Calculated properties

Task: estimate the SevenNet-l3i5 (machine-learned potential) result for Mg14SiAs (Amm2).
Answer: shear modulus (Hill average) 7.92 GPa, Young's modulus (Hill average) 22.05 GPa, Poisson's ratio (Hill average) 0.392, longitudinal speed of sound in a polycrystal 4.603 km/s, transverse speed of sound in a polycrystal 1.944 km/s and elastic Debye temperature 233.8 K

Task: estimate the PBE result for tantalum niobium oxide (TaNbO5) (Pmm2) (+2% biaxial strain in the (100) plane, other dimensions held).
Answer: energy relative to the unstrained cell 11.25 meV/atom and mean in-plane stress, positive in tension 6.247 GPa

Task: estimate the r²SCAN+D3(BJ) result for ordered Ba0.5Ca0.5O (P-6m2).
Answer: hole mass (harmonic mean over directions) 0.982 m_e

Task: estimate the PBE result for lanthanum scandium aluminum oxide (La2ScAlO6) (P4/mmm) (at 4 GPa).
Answer: lattice constant a 5.504 Å, lattice constant c 3.958 Å, density 6.174 g/cm³ and mean distance to the nearest neighbour 2.074 Å

Task: estimate the vdW-DF2 result for ordered Mg0.375Zn0.625O (C2).
Answer: formation energy -2.23 eV per atom

Task: estimate the PBE result for ordered Sc0.5Al0.5N (P3m1) (+3% biaxial strain in the (0001) plane, other dimensions held).
Answer: mean distance to the nearest neighbour 1.987 Å, shortest distance from Al to its first shell of neighbours 1.914 Å and longest distance from Al to its first shell of neighbours 2.047 Å

Q: What does PBE give for rock-salt CdS (Fm-3m)?
A: The Poisson's ratio (Hill average) is 0.296, the longitudinal speed of sound in a polycrystal is 4.507 km/s, the transverse speed of sound in a polycrystal is 2.425 km/s and the elastic Debye temperature is 293.4 K.
Experimentally, CdS (P63mc) has a transverse speed of sound of 1.8 km/s (300 K). Experimentally, CdS (hexagonal, P63mc) has a Poisson's ratio of 0.38 (polycrystal, 293 K). Experimentally, CdS (wurtzite, P63mc) has a longitudinal speed of sound of 4.24 km/s and a Debye temperature of 215 K (calorimetric, low-temperature limit).

Task: estimate the LDA result for ZnIn2SiO6 (R-3) (+3% biaxial strain in the (0001) plane).
Answer: calculated band gap 1.12 eV